First-principles data

Sr2MnAsO6 (I4/m, tetragonal), H_O (site 1 of 2), substituted fraction x = 1/24
functional: r²SCAN
remark: doubtful: the cell isn't fully relaxed
computed energy gap between occupied and unoccupied states: 0.000 eV